Simulation summary

LAK ΔSCF on r²SCAN geometries predicts that an In atom (with a share of the trapped electrons; neighbours O at 2.16, 2.20, 2.25 and 2.29 Å; nearest metal Ga at 2.70 Å; 5.56 Å from the defect) at an O vacancy holding one H (charge -1; as H on metal; the missing O was bonded to 2 In, 1 Ga and 1 Zn; nearest metals In at 2.0 Å, In at 2.2 Å, Zn at 2.5 Å, Ga at 3.0 Å and Zn at 3.1 Å) in a-InGaZnO (In:Ga:Zn = 2:1:3) (remark: not checked against measurements; a learned potential made the glass; metals trap two of the electrons, and in HSE06 such forms are almost never as stable as charge +1; without the cell's charged background, about 0.2 eV higher per unit of positive charge) has an In 3d BE shift vs. mean In BE of the defect-free film of -0.35 eV.

r²SCAN+rVV10 gives a free-standing TiO2(110) thin film (rutile, P42/mnm, 6 cation layers) ((2×1) surface supercell, unpassivated, 1 Ca_Ti + 1 V_O per 38 Å², dopants in the top cation layer) (remark: not checked against measurements) a site-averaged calcium effective coordination number of 6.4, a mean distance from Ca to its bonded neighbours of 2.449 Å, an avg. Ca partial charge (Bader) of 1.64 e, a separation of the closest Ca–V_O pair of 1.47 Å and a mean change of the bond vectors well away from the dopants of 0.02 Å.

r²SCAN+rVV10 gives the reaction CoH* + Cl* + H2(g) → CoH2* + HCl(g) at the added Co atom (originally bonded to 4 Cl) on CoCl2(10-14) with a single extra CoCl2 formula unit (lateral cell area of 1.49 nm²) (remark: not checked against measurements; a state may be metastable; another spin state is close in energy) a reaction energy of the ligand's uptake of 1.44 eV.

r²SCAN on HSE06 geometries gives a substitutional Hf impurity at the Ga site in zinc-blende gallium(III) arsenide (charge 0, spin 1/2, about D2 symmetry, nucleus: Hf with 4 As at 2.58 to 2.59 Å, part of the defect and with the most spin) (remark: another electronic state than HSE06's) a N↑ − N↓ in the atom's Voronoi cell of 0.603 electrons.

transition-state theory on r²SCAN+rVV10 with PBEsol's prefactor predicts that an isolated Ti adatom at the B-type step (triangular microfacet) on Hf(0001) (remark: this method missed its lab check on barriers; functionals disagree on its spin; the slab's magnetism may be an artefact; only a scale, as the barrier is under 3 kT) has a per-path rate constant for hopping along the foot of the step at 100 °C of 1.4e+11 s⁻¹, a per-path rate constant for hopping along the foot of the step at 250 °C of 3.2e+11 s⁻¹ and a per-path rate constant for hopping along the foot of the step at 400 °C of 4.9e+11 s⁻¹.

DFT (r2SCAN) gives substitutional Cr on the Si site at a perfect 60° dislocation in silicon (Si) (space group Fd-3m) (Burgers vector 1/2⟨110⟩, line along ⟨110⟩, glide plane (111), core structure: glide set, with a 5/7 ring and its core atoms paired along the line, one defect per 15.4 Å of line) a dNN(Cr), bulk, q = 0 of 2.41 Å, a Löwdin charge of Cr in the bulk, charge state 0 of 0.72 e, a local magnetic moment of Cr in the bulk host, charge state 0 (Hirshfeld partitioning) of 2.75 Bohr magnetons and a relaxation volume in the bulk, charge state 0 of 3.4 Å³.

DD-PBE0 on HSE06 geometries gives H in an interstitial position complexed with a substitutional Ti impurity at the Hf site in zircon-type hafnium orthosilicate (charge 0, spin 1/2, about C1 symmetry, nucleus: H with 1 O at 0.98 Å, part of the defect, 2.42 Å from the atom with the most spin) an isotropic ¹H HFCC a_iso of 1.96 MHz, a T(¹H) (A∥ = A_iso + 2T) of 5.98 MHz and a N↑ − N↓ in the atom's Voronoi cell of 0.009 electrons.

rev-vdW-DF2//r²SCAN+rVV10 predicts that the reaction MeOH → OMe* + H* (dissociative adsorption) on bare TiN(100) surface (1.16 nm² slab cell) (remark: r2SCAN+rVV10 missed its lab check on barriers; its electronic state is in doubt) has an Ea (relative to the adsorbed state) of 0.39 eV, a transition-state energy relative to the separated reactants of -0.34 eV and a reverse barrier of 0.29 eV.